Relaxed structures from a DFT study of a Si dangling bond (backed by three C) near the interface of Al2O3 on 4H-SiC(0001)

They can include metastable forms and reference structures, such as a clean host or a free molecule. Learned potentials proposed many of the starting structures, and made any amorphous part.

A reaction's end (Al50C75H4O81Si75, charge +1, net moment 1 μB), relaxed in r2SCAN:
285
Lattice="11.0974 0 0 -0.4268 11.0892 0 0.2194 0.2714 24.2736" pbc="T T T"
C 8.169 0.785 0.121
C 10.316 3.066 0.22
C 7.305 3.734 0.213
C 4.273 4.426 0.172
C 6.476 6.644 0.223
C 0.429 8.195 0.205
C 5.578 9.616 0.177
C 0.049 0.079 0.292
C 5.166 1.504 0.312
C 3.42 7.499 0.273
C 8.669 8.902 0.257
C 2.579 10.463 0.283
C 2.205 2.323 0.373
C 1.282 5.221 0.37
C 9.45 5.968 0.425
Si 6.477 0.253 0.799
Si 8.597 2.508 0.788
Si 5.599 3.258 0.837
Si 4.731 6.176 0.76
Si 6.883 8.389 0.786
Si 0.449 1.829 0.879
Si 7.721 5.437 0.899
Si 1.694 7.002 0.86
Si 3.915 9.194 0.894
Si 0.864 9.884 0.88
Si 8.991 10.671 0.852
Si 3.483 1.06 0.978
Si 2.629 4.043 0.996
Si 10.694 4.728 1.047
Si 9.905 7.687 0.984
C 6.461 0.286 2.725
C 8.591 2.51 2.727
C 5.594 3.258 2.749
C 4.727 6.214 2.704
C 6.899 8.428 2.713
C 3.465 1.048 2.824
C 0.483 1.794 2.777
C 2.611 4.015 2.844
C 7.724 5.46 2.789
C 1.74 6.955 2.771
C 9.872 7.696 2.841
C 3.882 9.193 2.772
C 0.905 9.914 2.775
C 9.015 10.657 2.755
C 10.707 4.731 2.88
Si 1.748 0.548 3.409
Si 9.86 1.293 3.39
Si 6.884 2.018 3.362
Si 3.905 2.779 3.429
Si 8.987 4.223 3.43
Si 6.009 4.985 3.383
Si 3.038 5.75 3.409
Si 8.151 7.193 3.403
Si 5.177 7.937 3.352
Si 2.179 8.679 3.401
Si 10.29 9.43 3.413
Si 7.309 10.152 3.374
Si 4.335 10.899 3.406
Si 0.903 3.504 3.452
Si 0.051 6.468 3.456
C 1.753 0.548 5.302
C 9.864 1.293 5.298
C 6.875 2.02 5.278
C 3.895 2.769 5.317
C 0.907 3.508 5.329
C 8.999 4.233 5.323
C 6.012 4.987 5.288
C 3.037 5.736 5.306
C 0.048 6.464 5.338
C 8.15 7.2 5.301
C 5.17 7.94 5.268
C 2.183 8.675 5.297
C 10.292 9.43 5.308
C 7.306 10.154 5.285
C 4.319 10.897 5.298
Si 6.451 0.295 5.909
Si 3.462 1.04 5.92
Si 0.479 1.785 5.919
Si 8.572 2.511 5.928
Si 5.606 3.262 5.917
Si 2.615 4.007 5.932
Si 10.712 4.733 5.943
Si 7.72 5.475 5.922
Si 4.743 6.222 5.918
Si 1.756 6.956 5.94
Si 9.857 7.702 5.926
Si 6.871 8.431 5.912
Si 3.891 9.169 5.914
Si 0.909 9.906 5.915
Si 9.01 10.658 5.919
C 6.439 0.288 7.803
C 3.459 1.041 7.811
C 0.489 1.79 7.803
C 8.568 2.507 7.832
C 5.608 3.265 7.812
C 2.615 4.006 7.823
C 10.713 4.731 7.832
C 7.729 5.479 7.811
C 4.742 6.222 7.813
C 1.751 6.948 7.829
C 9.856 7.705 7.814
C 6.866 8.432 7.809
C 3.883 9.168 7.815
C 0.919 9.895 7.803
C 9.02 10.66 7.831
Si 8.13 0.776 8.435
Si 5.168 1.539 8.422
Si 2.197 2.285 8.443
Si 10.283 2.997 8.438
Si 4.325 4.496 8.442
Si 9.431 5.981 8.446
Si 0.467 8.175 8.449
Si 8.569 8.929 8.431
Si 2.611 10.408 8.449
Si -0.33 11.148 8.38
Si 7.307 3.77 8.462
Si 1.326 5.223 8.46
Si 6.45 6.7 8.45
Si 3.456 7.445 8.453
Si 5.584 9.652 8.451
C 5.148 1.557 10.297
C 10.262 2.977 10.333
C 4.329 4.491 10.341
C 9.442 5.995 10.319
C 6.442 6.675 10.342
C 0.461 8.161 10.35
C 8.528 8.881 10.325
C -0.203 11.196 10.278
H 10.251 0.299 10.42
C 8.053 0.773 10.353
C 2.229 2.315 10.369
C 7.316 3.783 10.384
C 1.32 5.204 10.37
C 3.438 7.437 10.355
C 5.559 9.639 10.365
C 2.593 10.422 10.364
Si 8.543 2.5 10.928
Si 5.611 3.266 10.942
Si 10.681 4.733 10.948
Si 6.318 0.291 10.982
Si 3.475 1.066 10.975
Si 0.536 1.846 10.952
Si 2.637 4.026 10.964
Si 7.775 5.529 11.046
Si 4.742 6.211 10.955
Si 1.739 6.915 10.98
Si 9.852 7.697 10.983
Si 6.802 8.364 11.004
Si 3.851 9.152 10.967
Si 0.914 9.851 10.982
Si 8.573 10.497 11.081
H 4.72 6.196 12.447
O 10.572 4.701 12.53
O 6.155 0.309 12.61
O 3.624 1.144 12.648
O 8.423 2.418 12.578
O 5.6 3.186 12.611
O 2.777 4.027 12.643
O 1.828 6.87 12.642
O 9.737 7.895 12.628
O 6.904 8.3 12.603
O 3.738 9.239 12.62
O 0.873 9.652 12.614
O 9.011 10.713 12.59
O 7.985 5.716 12.673
Al 4.234 10.808 13.496
Al 3.99 2.893 13.595
Al 8.103 7.429 13.577
Al 9.377 4.135 13.684
Al 2.008 8.475 13.705
Al 10.206 9.396 13.743
Al 9.577 1.068 13.776
Al 6.904 2.386 13.785
Al 2.565 5.438 13.945
O 10.375 2.633 14.077
O 10.528 11.129 14.351
O 7.971 1.036 14.619
O 5.152 1.954 14.649
O 7.763 3.782 14.598
O 8.701 8.913 14.627
O 2.708 10.161 14.601
O 3.942 4.403 14.742
O 2.885 7.099 14.74
O 2.079 1.749 14.85
O 0.469 8.712 14.801
Al 1.128 11.127 14.886
Al 0.726 2.845 15.045
O 1.27 4.588 14.962
O 9.776 5.249 15.062
O 5.162 10.448 15.13
O 7.615 6.825 15.244
Al 7.935 5.146 15.753
Al 6.687 11.179 15.787
Al 0.146 5.517 15.999
Al 3.836 9.625 16.08
Al 8.146 8.388 16.238
Al 4.755 1.405 16.269
Al 4.458 4.419 16.429
Al 2.856 7.179 16.504
O 10.955 2.404 16.597
Al 0.383 8.619 16.636
O 0.595 10.73 16.606
O 1 6.895 16.671
O 6.257 4.393 16.754
O 4.539 8.015 16.831
O 2.318 8.906 16.848
O 6.416 1.39 16.898
O 7.368 10.015 16.903
O 3.48 11.141 17.014
O 4.073 2.802 17.149
O 9.706 8.459 17.155
O 8.901 5.079 17.324
O 3.272 5.55 17.275
Al 0.238 0.992 17.592
O 0.359 4.703 17.64
Al 6.861 2.955 17.709
Al 10.046 3.58 17.743
O 7.293 7.447 17.719
Al 1.926 10.476 17.85
O 8.543 2.638 18.097
Al 5.631 7.784 18.218
O 1.866 1.133 18.372
Al 1.887 5.192 18.418
Al 8.653 6.491 18.371
O 9.661 11.213 18.536
Al 3.299 2.145 18.596
O 0.582 9.085 18.604
Al 7.12 10.316 18.689
O 5.541 9.49 18.889
Al 9.899 9.099 18.985
O 10.677 2.572 19.184
O 2.394 3.582 19.214
O 2.689 10.022 19.348
Al 9.155 1.455 19.398
O 6.165 3.467 19.36
O 9.831 7.254 19.43
O 7.377 0.818 19.548
O 4.613 1.195 19.473
O 5.36 6.465 19.521
O 8.18 9.299 19.613
O 1.694 6.455 19.684
Al 4.306 10.474 19.679
O 8.138 5.516 19.768
Al 1.784 8.435 19.828
Al 6.477 5.125 19.95
Al 1.027 2.841 20.107
Al 5.923 2.054 20.46
O 3.391 8.15 20.593
Al 9.436 6.292 20.929
O 10.204 9.713 20.938
O 1.526 1.369 21.037
Al 4.421 6.903 21.066
O 9.626 1.179 21.195
O 0.665 4.184 21.172
Al 1.502 5.817 21.427
Al 8.518 9.188 21.409
O 4.515 10.341 21.442
Al 11.161 0.269 21.486
O 1.366 9.094 21.515
O 4.426 2.561 21.601
O 3.418 5.477 21.6
O 11.025 6.847 21.741
O 8.283 7.399 21.717
O 7.208 2.342 21.792
O 6.445 5.149 21.786
O 5.73 7.888 21.856
O 9.249 4.692 22.017
Al 3.026 9.337 22.04
O 7.275 10.368 21.965
Al 2.99 1.442 22.125
Al 8.268 0.949 22.379
Al 7.657 3.96 22.521
Al -0.001 8.523 22.53
Al 5.759 9.608 22.484
Al 3.938 4.069 22.612
Al 6.883 6.789 22.569
Al 10.842 4.194 22.73
O 2.751 10.96 23.034
O 0.384 0.358 23.141
O 3.511 8.034 23.117
O 9.371 9.152 23.115
O 2.603 2.818 23.172
O 1.227 5.245 23.215
H 5.362 1.768 23.492
H 9.721 6.287 23.611

A reaction's end (Al50C75H4O81Si75, charge +1, net moment 1 μB), relaxed in r2SCAN:
285
Lattice="11.0974 0 0 -0.4268 11.0892 0 0.2194 0.2714 24.2736" pbc="T T T"
C 8.168 0.782 0.12
C 10.314 3.064 0.22
C 7.304 3.731 0.212
C 4.27 4.423 0.172
C 6.474 6.641 0.222
C 0.427 8.192 0.205
C 5.575 9.613 0.176
C 0.046 0.076 0.292
C 5.164 1.501 0.312
C 3.418 7.496 0.274
C 8.667 8.899 0.258
C 2.577 10.46 0.283
C 2.202 2.32 0.374
C 1.28 5.218 0.37
C 9.448 5.964 0.425
Si 6.475 0.25 0.797
Si 8.595 2.505 0.787
Si 5.597 3.255 0.836
Si 4.729 6.174 0.759
Si 6.88 8.385 0.785
Si 0.447 1.825 0.879
Si 7.72 5.434 0.898
Si 1.692 6.999 0.86
Si 3.912 9.191 0.894
Si 0.861 9.881 0.879
Si 8.988 10.668 0.851
Si 3.48 1.057 0.977
Si 2.627 4.04 0.995
Si 10.693 4.724 1.047
Si 9.903 7.684 0.984
C 6.46 0.284 2.722
C 8.59 2.509 2.726
C 5.593 3.256 2.747
C 4.726 6.212 2.703
C 6.896 8.426 2.711
C 3.463 1.045 2.824
C 0.481 1.791 2.778
C 2.608 4.012 2.845
C 7.723 5.458 2.788
C 1.739 6.954 2.773
C 9.871 7.692 2.842
C 3.88 9.189 2.772
C 0.903 9.911 2.775
C 9.013 10.654 2.755
C 10.707 4.727 2.881
Si 1.745 0.544 3.41
Si 9.858 1.29 3.389
Si 6.883 2.015 3.36
Si 3.904 2.777 3.425
Si 8.986 4.222 3.429
Si 6.008 4.984 3.382
Si 3.038 5.748 3.407
Si 8.15 7.191 3.403
Si 5.176 7.935 3.351
Si 2.176 8.678 3.405
Si 10.288 9.427 3.414
Si 7.306 10.149 3.372
Si 4.336 10.896 3.402
Si 0.9 3.499 3.454
Si 0.05 6.464 3.457
C 1.751 0.543 5.305
C 9.861 1.29 5.297
C 6.875 2.02 5.277
C 3.896 2.767 5.313
C 0.905 3.499 5.337
C 8.999 4.234 5.322
C 6.012 4.987 5.287
C 3.038 5.735 5.305
C 0.049 6.459 5.34
C 8.149 7.2 5.3
C 5.169 7.939 5.268
C 2.179 8.677 5.305
C 10.289 9.427 5.307
C 7.302 10.152 5.28
C 4.322 10.893 5.294
Si 6.453 0.295 5.909
Si 3.467 1.033 5.904
Si 0.471 1.771 5.926
Si 8.573 2.512 5.926
Si 5.607 3.261 5.913
Si 2.617 4.007 5.922
Si 10.712 4.73 5.945
Si 7.72 5.477 5.922
Si 4.745 6.223 5.919
Si 1.757 6.955 5.941
Si 9.857 7.698 5.926
Si 6.87 8.432 5.915
Si 3.891 9.168 5.916
Si 0.899 9.906 5.927
Si 9.004 10.653 5.917
C 6.44 0.294 7.802
C 3.472 1.028 7.796
C 0.484 1.769 7.827
C 8.569 2.512 7.825
C 5.608 3.266 7.808
C 2.621 4.002 7.818
C 10.716 4.725 7.84
C 7.73 5.482 7.809
C 4.746 6.225 7.815
C 1.757 6.945 7.83
C 9.858 7.7 7.809
C 6.865 8.435 7.808
C 3.884 9.171 7.818
C 0.901 9.899 7.822
C 9.002 10.657 7.813
Si 8.131 0.783 8.442
Si 5.175 1.54 8.421
Si 2.217 2.263 8.363
Si 10.278 2.99 8.44
Si 4.334 4.5 8.436
Si 9.433 5.981 8.448
Si 8.57 8.925 8.441
Si 2.603 10.402 8.446
Si 10.717 11.127 8.434
Si 7.307 3.776 8.457
Si 1.33 5.224 8.457
Si 6.457 6.709 8.456
Si 3.462 7.449 8.457
Si 0.466 8.168 8.451
Si 5.59 9.66 8.459
H 1.228 2.878 10.153
C 8.094 0.78 10.342
C 5.132 1.563 10.299
C 2.182 2.338 10.34
C 4.347 4.511 10.339
C 9.449 5.992 10.32
C 6.465 6.708 10.345
C 0.471 8.148 10.347
C 8.558 8.925 10.322
C 10.7 11.076 10.338
C 10.261 2.971 10.354
C 7.307 3.796 10.375
C 1.333 5.202 10.375
C 3.448 7.451 10.36
C 5.572 9.658 10.37
C 2.583 10.43 10.358
Si 8.517 2.501 10.914
Si 5.612 3.272 10.946
Si 8.949 10.632 10.927
Si 6.377 0.295 10.987
Si 3.471 1.04 10.978
Si 0.327 1.654 11.047
Si 2.682 4.084 10.986
Si 10.682 4.74 10.966
Si 7.776 5.54 11.045
Si 4.771 6.243 10.96
Si 1.747 6.925 10.981
Si 9.846 7.714 10.972
Si 6.861 8.422 11.008
Si 3.869 9.17 10.97
Si 0.896 9.849 10.967
H 4.732 6.204 12.45
O 10.579 4.696 12.544
O 6.157 0.359 12.616
O 3.59 1.161 12.631
O 8.399 2.456 12.566
O 5.582 3.191 12.613
O 2.777 4.031 12.648
O 1.835 6.87 12.643
O 9.74 7.892 12.624
O 6.901 8.288 12.606
O 3.751 9.267 12.618
O 0.883 9.656 12.603
O 9.048 10.733 12.554
O 7.994 5.698 12.674
Al 4.246 10.827 13.507
Al 3.979 2.893 13.606
Al 8.106 7.433 13.572
Al 9.344 4.111 13.662
Al 1.997 8.486 13.703
Al 10.184 9.416 13.717
Al 9.568 1.029 13.771
Al 6.894 2.361 13.765
O 10.364 2.607 14.046
Al 2.558 5.447 13.96
O 10.522 11.125 14.377
O 7.964 1.025 14.611
O 5.12 1.916 14.637
O 7.739 3.762 14.603
O 8.695 8.92 14.624
O 2.71 10.168 14.602
O 3.935 4.4 14.748
O 2.881 7.104 14.743
O 2.065 1.748 14.837
O 0.463 8.726 14.79
Al 1.122 11.119 14.891
Al 0.705 2.837 15.031
O 1.262 4.58 14.956
O 9.766 5.207 15.06
O 5.165 10.436 15.134
O 7.63 6.819 15.242
Al 7.936 5.135 15.745
Al 6.688 11.173 15.786
Al 0.134 5.506 15.993
Al 3.832 9.62 16.079
Al 8.145 8.387 16.232
Al 4.748 1.397 16.272
Al 4.452 4.418 16.436
Al 2.844 7.178 16.507
O 10.941 2.4 16.588
Al 0.374 8.62 16.622
O 0.593 10.726 16.612
O 0.984 6.893 16.654
O 6.247 4.393 16.76
O 4.53 8.01 16.835
O 2.309 8.903 16.845
O 6.411 1.391 16.89
O 7.368 10.014 16.906
O 3.477 11.133 17.02
O 4.066 2.797 17.148
O 9.703 8.462 17.153
O 8.897 5.077 17.323
O 3.26 5.548 17.275
Al 0.231 0.991 17.589
O 0.355 4.698 17.637
Al 6.856 2.954 17.705
Al 10.039 3.577 17.739
O 7.288 7.446 17.716
Al 1.919 10.47 17.855
O 8.537 2.636 18.097
Al 5.627 7.781 18.217
O 1.86 1.131 18.373
Al 1.88 5.184 18.419
Al 8.645 6.487 18.368
O 9.656 11.212 18.535
Al 3.294 2.141 18.597
O 0.579 9.082 18.606
Al 7.118 10.312 18.69
O 5.538 9.486 18.89
Al 9.896 9.094 18.982
O 10.673 2.571 19.18
O 2.391 3.579 19.215
Al 9.151 1.453 19.396
O 6.16 3.463 19.359
O 9.826 7.249 19.426
O 2.686 10.018 19.351
O 7.372 0.815 19.549
O 4.61 1.192 19.473
O 5.356 6.461 19.519
O 8.179 9.295 19.614
O 1.689 6.45 19.683
Al 4.303 10.471 19.678
O 8.133 5.513 19.768
Al 1.779 8.43 19.829
Al 6.473 5.12 19.948
Al 1.022 2.836 20.106
Al 5.922 2.049 20.458
O 3.386 8.144 20.594
Al 9.433 6.289 20.926
O 10.202 9.709 20.941
O 1.522 1.365 21.037
Al 4.418 6.898 21.065
O 9.624 1.176 21.194
O 0.662 4.179 21.173
Al 1.499 5.813 21.426
Al 8.516 9.184 21.409
O 4.512 10.337 21.441
Al 11.158 0.265 21.487
O 1.363 9.091 21.517
O 4.422 2.557 21.601
O 3.415 5.473 21.6
O 11.021 6.843 21.739
O 8.281 7.396 21.717
O 7.205 2.338 21.792
O 6.441 5.145 21.785
O 5.727 7.884 21.855
O 9.246 4.688 22.016
Al 3.023 9.333 22.039
O 7.273 10.365 21.965
Al 2.986 1.439 22.124
Al 8.265 0.946 22.378
Al 7.655 3.956 22.519
Al -0.005 8.52 22.529
Al 5.757 9.604 22.483
Al 3.935 4.066 22.611
Al 6.88 6.786 22.568
Al 10.839 4.191 22.729
O 2.749 10.957 23.034
O 0.382 0.358 23.142
O 3.509 8.032 23.118
O 9.368 9.149 23.116
O 2.6 2.815 23.173
O 1.224 5.243 23.215
H 5.358 1.765 23.491
H 9.721 6.283 23.611

A reaction's end (Al50C75H4O81Si75, charge +1, net moment 1 μB), relaxed in r2SCAN:
285
Lattice="11.0974 0 0 -0.4268 11.0892 0 0.2194 0.2714 24.2736" pbc="T T T"
C 8.169 0.783 0.118
C 10.316 3.064 0.216
C 7.305 3.733 0.207
C 4.271 4.428 0.171
C 6.473 6.644 0.219
C 0.423 8.193 0.201
C 5.574 9.617 0.176
C 0.046 0.078 0.278
C 5.166 1.506 0.309
C 3.415 7.508 0.273
C 8.666 8.898 0.256
C 2.573 10.47 0.273
C 2.205 2.326 0.366
C 1.278 5.221 0.365
C 9.449 5.964 0.422
Si 6.478 0.251 0.801
Si 8.598 2.505 0.788
Si 5.602 3.258 0.839
Si 4.733 6.175 0.765
Si 6.88 8.385 0.79
Si 0.453 1.828 0.882
Si 7.72 5.434 0.899
Si 1.693 7.002 0.866
Si 3.917 9.197 0.903
Si 0.867 9.876 0.882
Si 8.988 10.665 0.856
Si 3.486 1.061 0.98
Si 2.635 4.042 0.999
Si 10.694 4.722 1.049
Si 9.904 7.681 0.985
C 6.46 0.287 2.721
C 8.591 2.511 2.722
C 5.593 3.26 2.746
C 4.725 6.216 2.703
C 6.896 8.428 2.711
C 3.464 1.049 2.823
C 0.483 1.793 2.775
C 2.608 4.015 2.843
C 7.722 5.461 2.785
C 1.74 6.956 2.772
C 9.872 7.695 2.839
C 3.88 9.195 2.775
C 0.904 9.915 2.77
C 9.015 10.657 2.752
C 10.708 4.729 2.88
Si 1.749 0.547 3.418
Si 9.861 1.292 3.394
Si 6.885 2.017 3.365
Si 3.906 2.779 3.435
Si 8.987 4.223 3.433
Si 6.011 4.985 3.389
Si 3.039 5.748 3.419
Si 8.151 7.192 3.408
Si 5.178 7.936 3.361
Si 2.179 8.68 3.412
Si 10.29 9.428 3.419
Si 7.308 10.15 3.377
Si 4.338 10.901 3.414
Si 0.902 3.5 3.461
Si 0.05 6.465 3.461
C 1.752 0.547 5.305
C 9.863 1.294 5.293
C 6.875 2.023 5.274
C 3.895 2.77 5.316
C 0.905 3.502 5.335
C 8.999 4.238 5.317
C 6.012 4.989 5.286
C 3.037 5.735 5.309
C 0.05 6.463 5.335
C 8.151 7.203 5.298
C 5.17 7.941 5.27
C 2.181 8.679 5.303
C 10.292 9.431 5.304
C 7.303 10.154 5.277
C 4.32 10.899 5.299
Si 6.453 0.299 5.917
Si 3.462 1.041 5.93
Si 0.472 1.777 5.941
Si 8.572 2.516 5.931
Si 5.605 3.264 5.924
Si 2.613 4.006 5.944
Si 10.711 4.735 5.95
Si 7.721 5.48 5.929
Si 4.743 6.224 5.93
Si 1.756 6.958 5.95
Si 9.858 7.704 5.933
Si 6.871 8.435 5.922
Si 3.891 9.173 5.926
Si 0.901 9.912 5.936
Si 9.005 10.658 5.922
C 6.445 0.294 7.8
C 3.463 1.042 7.81
C 0.479 1.773 7.822
C 8.57 2.516 7.818
C 5.609 3.267 7.809
C 2.615 4 7.826
C 10.715 4.733 7.829
C 7.733 5.485 7.809
C 4.747 6.222 7.817
C 1.758 6.948 7.831
C 9.862 7.705 7.807
C 6.869 8.434 7.809
C 3.888 9.172 7.819
C 0.907 9.902 7.817
C 9.005 10.657 7.805
Si 8.138 0.789 8.447
Si 5.174 1.539 8.432
Si 10.28 3.001 8.446
Si 4.325 4.495 8.45
Si 8.574 8.932 8.447
Si 10.72 11.132 8.443
Si 2.19 2.275 8.455
Si 7.309 3.777 8.464
Si 1.327 5.223 8.467
Si 9.436 5.987 8.453
Si 6.455 6.709 8.464
Si 3.462 7.449 8.463
Si 0.471 8.177 8.459
Si 5.593 9.662 8.466
Si 2.608 10.412 8.459
C 8.117 0.782 10.339
C 5.175 1.551 10.301
C 10.27 2.986 10.325
C 4.326 4.488 10.342
C 9.453 6.002 10.321
C 6.463 6.703 10.348
C 0.48 8.162 10.35
C 8.57 8.938 10.322
C 10.726 11.116 10.324
C 2.198 2.279 10.361
C 7.319 3.797 10.377
C 1.327 5.204 10.368
C 3.454 7.442 10.359
C 5.583 9.654 10.368
C 2.608 10.422 10.361
Si 0.475 1.76 10.914
Si 8.553 2.502 10.909
Si 5.62 3.265 10.936
Si 8.997 10.655 10.92
Si 6.405 0.293 10.988
Si 3.488 1.062 10.968
Si 2.623 4.001 10.959
Si 10.689 4.726 10.952
Si 7.785 5.54 11.047
Si 4.762 6.217 10.96
Si 1.75 6.918 10.977
Si 9.857 7.721 10.972
Si 6.873 8.422 11.008
Si 3.877 9.163 10.969
Si 0.906 9.88 10.962
H 0.507 1.714 12.388
O 10.58 4.675 12.534
H 4.73 6.191 12.45
O 6.181 0.346 12.616
O 3.63 1.15 12.642
O 8.43 2.446 12.567
O 5.603 3.194 12.605
O 2.769 4.016 12.637
O 1.83 6.871 12.638
O 9.745 7.9 12.623
O 6.907 8.291 12.605
O 3.757 9.255 12.619
O 0.888 9.682 12.604
O 9.072 10.74 12.552
O 8.001 5.707 12.675
Al 4.251 10.828 13.487
Al 4.001 2.9 13.577
Al 8.112 7.436 13.569
Al 9.355 4.12 13.671
Al 2.003 8.487 13.688
Al 10.172 9.44 13.703
Al 9.569 1.055 13.761
Al 6.903 2.368 13.763
Al 2.553 5.432 13.937
O 10.328 2.633 14.137
O 10.498 11.134 14.407
O 7.964 1.034 14.61
O 5.14 1.948 14.641
O 7.737 3.777 14.597
O 8.697 8.922 14.622
O 2.714 10.154 14.604
O 3.934 4.401 14.732
O 2.877 7.095 14.732
O 0.466 8.747 14.779
O 2.051 1.716 14.869
Al 1.111 11.09 14.873
O 1.263 4.571 14.962
Al 0.709 2.825 15.056
O 9.759 5.247 15.054
O 5.158 10.459 15.137
O 7.616 6.831 15.244
Al 7.933 5.146 15.733
Al 6.689 11.181 15.781
Al 0.134 5.51 15.981
Al 3.827 9.622 16.069
Al 8.146 8.391 16.224
Al 4.744 1.388 16.254
Al 4.445 4.41 16.418
Al 2.845 7.173 16.491
O 10.962 2.398 16.632
O 0.981 6.897 16.645
Al 0.377 8.624 16.604
O 0.596 10.694 16.612
O 6.236 4.396 16.756
O 4.535 8.011 16.822
O 6.403 1.385 16.898
O 2.315 8.893 16.854
O 7.368 10.018 16.905
O 3.476 11.13 17.029
O 4.058 2.789 17.137
O 9.705 8.466 17.151
O 8.88 5.064 17.321
O 3.258 5.545 17.268
Al 0.236 0.953 17.562
O 0.34 4.711 17.635
Al 6.854 2.955 17.684
Al 10.035 3.575 17.747
O 7.295 7.45 17.721
Al 1.923 10.455 17.856
O 8.531 2.621 18.082
Al 5.631 7.782 18.2
O 1.846 1.115 18.381
Al 1.874 5.183 18.403
Al 8.645 6.478 18.36
O 9.665 11.224 18.548
Al 3.282 2.131 18.577
O 0.579 9.079 18.618
Al 7.118 10.316 18.685
O 5.542 9.482 18.893
Al 9.896 9.079 18.968
O 10.63 2.621 19.234
O 2.381 3.572 19.202
Al 9.152 1.465 19.397
O 6.167 3.458 19.352
O 9.823 7.244 19.422
O 2.692 10.007 19.356
O 4.6 1.193 19.477
O 5.361 6.457 19.507
O 7.366 0.815 19.561
O 8.188 9.307 19.613
O 1.69 6.445 19.678
Al 4.306 10.476 19.667
O 8.136 5.51 19.769
Al 1.78 8.424 19.825
Al 6.476 5.113 19.935
Al 1.016 2.839 20.101
Al 5.934 2.041 20.441
O 3.379 8.129 20.605
Al 9.432 6.286 20.92
O 1.52 1.367 21.04
Al 4.427 6.887 21.04
O 10.206 9.693 20.963
O 9.622 1.158 21.201
O 0.684 4.178 21.185
Al 1.507 5.814 21.416
Al 8.512 9.184 21.403
O 4.508 10.333 21.437
Al 11.161 0.26 21.478
O 1.366 9.092 21.518
O 4.43 2.558 21.604
O 3.422 5.473 21.599
O 11.023 6.839 21.738
O 8.282 7.395 21.716
O 7.207 2.337 21.792
O 6.441 5.142 21.779
O 5.72 7.877 21.853
O 9.249 4.688 22.016
Al 3.026 9.33 22.028
O 7.267 10.358 21.97
Al 2.994 1.444 22.112
Al 8.261 0.94 22.372
Al 7.656 3.955 22.51
Al -0.014 8.525 22.511
Al 5.749 9.597 22.479
Al 3.946 4.066 22.604
Al 6.879 6.782 22.561
Al 10.843 4.195 22.723
O 2.749 10.962 23.036
O 0.383 0.355 23.141
O 3.513 8.051 23.131
O 9.359 9.147 23.123
O 2.605 2.817 23.174
O 1.228 5.252 23.22
H 5.36 1.77 23.489
H 9.72 6.284 23.608
